Computed values

N-adatom 2×2 surface of GaN(0001), covered with H, reaction GaCl3(g) + H* → GaCl2* + HCl(g) (exchange with a surface group; the molecule's Cl atom bonds to the surface group's H atom, and the rest of the molecule stays on the surface) at a surface N adatom, cell cross-section 1.05 nm² parallel to the surface; HSE06-D3(BJ)//r²SCAN+rVV10 (remark: not checked against measurements); energy of adsorption before reaction, with negative values for bound states: -3.57 eV; overall reaction energy, from separated reactants to separated products: 0.29 eV; reaction energy from separated reactants to adsorbed products, before desorption: -0.21 eV; product desorption energy: 0.50 eV
fully dehydroxylated α-quartz SiO2(0001) surface terminated by siloxane bridges, reaction MeOH → OMe* + H* (dissociative adsorption), calculated in a cell of 1.44 square nanometers; rev-vdW-DF2//r²SCAN+rVV10 (remark: not checked against measurements); energy change on reactant adsorption (adsorbed minus separated): -0.23 eV; reaction energy (from the separated reactants to the product, at the best site found): 1.73 eV
dimer-reconstructed Si(100)-(2×1) surface with each dimer atom capped by one Cl, etch step (*Si)2(*SiCl)GeCl + Cl2(g) → (*Si)2GeCl2 + *SiCl2 (Cl2 breaking the Ge-Si dimer bond; Ge in place of the reacting Si atom), simulation cell with a 1.18 nm² cross-section parallel to the surface; RPBE//r²SCAN+rVV10 (remark: not checked against measurements); energy of adsorption before the reaction step (negative if bound): 0.12 eV; reaction energy ΔE_r from the isolated reactants to the product: 0.26 eV; lowest reaction energy found among the sites, separated reactants to product: 0.07 eV
Si0.5Ge0.5(100)-(2×1) with one F per dimer atom, etch step (*Ge)SiF3 + HF(g) → *GeH + SiF4(g) (HF breaking the last Si-Ge back bond; once the site has reacted with 2 F2), site with one Si atom initially bonded to three F (1.56, 1.59, 1.59 Å) and one Ge (2.36 Å), 1.22 nm² surface cell; rev-vdW-DF2//r²SCAN+rVV10 (remark: not checked against measurements; one random arrangement of the alloy); energy of adsorption before the reaction step (negative if bound): -0.40 eV
fluorinated (-111) surface of monoclinic ZrO2 with 18.0 F atoms per nm², ligand transfer F* + BCl3 → Cl* + BFCl2, which hands Cl to a top Zr atom (originally bonded to 5 F and 3 O), simulation cell with a 1.33 nm² cross-section parallel to the surface; RPBE//r²SCAN+rVV10 (remark: not checked against measurements; the starting site has a lower form; the surface is metastable, as it has a lower form); energy of adsorption before the reaction step (negative if bound): 0.35 eV; net reaction energy including product desorption, relative to the separated reactants: 0.01 eV; reaction energy from the separated reactants to the adsorbed products, before desorption: 1.47 eV
hydroxylated α-Al2O3(0001) with 15.3 bridging OH/nm², reaction O-HfCl3* + H2O → O-HfCl2(OH)* + HCl (co-reactant's ligand exchange; following O-H* + HfCl4 → O-HfCl3* + HCl; the grafted Hf is bonded to one O and two OH of the surface), cell cross-section 1.37 nm² parallel to the surface; RPBE//r²SCAN+rVV10 (remark: not checked against measurements); energy of adsorption before reaction, with negative values for bound states: -0.33 eV; overall reaction energy, from separated reactants to separated products: 0.31 eV; reaction energy from separated reactants to adsorbed products, before desorption: 0.14 eV; product desorption energy: 0.17 eV
OH-terminated β-Ga2O3(010) with 5.8 terminal OH/nm² plus 5.8 bridging OH/nm², reaction O-H* + AlMe2(OiPr) → O-AlMe(OiPr)* + CH4 (first ligand exchange), cell cross-section 1.37 nm² parallel to the surface; rev-vdW-DF2//r²SCAN+rVV10 (remark: not checked against measurements); energy of adsorption before reaction, with negative values for bound states: -1.87 eV; overall reaction energy, from separated reactants to separated products: -3.27 eV; overall reaction energy at the best site found, separated reactants to separated products: -3.51 eV; reaction energy from separated reactants to adsorbed products, before desorption: -3.36 eV; product desorption energy: 0.09 eV
clean ruthenium (0001) surface, reaction Hf(NMe2)4 → Hf(NMe2)3* + NMe2* (dissociative adsorption), cell cross-section 1.01 nm² parallel to the surface; r²SCAN+rVV10 (remark: not checked against measurements); energy of adsorption before reaction, with negative values for bound states: -4.00 eV; overall reaction energy, from the separated reactants to the product: -3.41 eV; energy of the product at the best site found, relative to the separated reactants: -4.07 eV
β-Si3N4(0001) surface with 6.0 NH2/nm² and 6.0 NH/nm², reaction N-GaEt2* + NH3 → N-GaEt(NH2)* + C2H6 (co-reactant's ligand exchange; following N-H* + GaEt3 → N-GaEt2* + C2H6; the grafted Ga is bonded to one N and one NH2 of the surface), cell cross-section 1.50 nm² parallel to the surface; RPBE//r²SCAN+rVV10 (remark: not checked against measurements); energy of adsorption before reaction, with negative values for bound states: -0.10 eV; overall reaction energy, from separated reactants to separated products: -0.90 eV; overall reaction energy at the best site found, separated reactants to separated products: -1.00 eV; reaction energy from separated reactants to adsorbed products, before desorption: -0.75 eV; product desorption energy: -0.14 eV
otherwise H-covered 4H-SiC(0001), reaction Al(CH3)3(g) → Al(CH3)2* + CH3* (dissociative adsorption) at two neighbouring top atoms (bare Si and bare Si), 0.98 nm² cell; RPBE//r²SCAN+rVV10 (remark: not checked against measurements; its electronic state is in doubt); energy of adsorption before reaction, with negative values for bound states: 0.31 eV; overall reaction energy, from the separated reactants to the product: -2.18 eV